Computed values

Within WC, V₂Pd [Fd-3m, cubic] (remark: doubtful: it includes the strain energy of another functional's geometry) is found to have a relative energy E_rel (reference: P4/nmm structure) of 100.4 meV atom⁻¹.

CsRbTe [P42/mmc] was studied in LDA (remark: doubtful: it includes the strain energy of another functional's geometry), where its relative energy E_rel (reference: P4/nmm structure) equals 9.48 meV atom⁻¹.